Calculated properties

LiB3O5 (#4), temperature: 300
functional: Boltzmann equation in r²SCAN
mean lattice thermal conductivity in r2SCAN at 300 K: 5.1 W/(m K)
lattice thermal conductivity in its worst direction at 300 K by the Boltzmann equation in r2SCAN: 3.42 W/(m K)
ratio of the best direction's lattice thermal conductivity to the worst's at 300 K by the Boltzmann equation in r2SCAN: 1.96
mean width of the phonons, as a share of their frequency, at 300 K by the Boltzmann equation in r2SCAN: 5.80 %
share of the lattice thermal conductivity that is tunnelling between modes at 300 K by the Boltzmann equation in r2SCAN: 21.00 %
lab value: LiB3O5 (Pna21): thermal conductivity = 3.5 W/(m K) (single crystal, direction-dependent)

Ru2ZrSi (#225), temperature: 300
functional: Boltzmann equation in r²SCAN
mean lattice thermal conductivity in r2SCAN at 300 K: 16.2 W/(m K)
lattice thermal conductivity in its worst direction at 300 K by the Boltzmann equation in r2SCAN: 16.15 W/(m K)
ratio of the best direction's lattice thermal conductivity to the worst's at 300 K by the Boltzmann equation in r2SCAN: 1.00
mean width of the phonons, as a share of their frequency, at 300 K by the Boltzmann equation in r2SCAN: 0.59 %
share of the lattice thermal conductivity that is tunnelling between modes at 300 K by the Boltzmann equation in r2SCAN: 1.20 %